Computed values

formula & functional & remark & Si–C distance in the transition state, breaking bond [angstrom] & magnitude of the TS imaginary frequency with the slab atoms held fixed [cm⁻¹] & net Bader charge on the adsorbate in the activated complex [e] & zero-point vibrational energy correction to the forward reaction barrier [eV] \\
\hline
[CH$_3$][N]1[Si]2[N]([CH$_3$])[C]12[CH$_3$]* → cyclo[C(CH$_3$)N(CH$_3$)SiN(CH$_3$)]* over Ni(111) & rev-vdW-DF2 & an earlier saddle may be higher; further bonds break past the saddle & 2.59 & 233 & -0.04 & -0.03 \\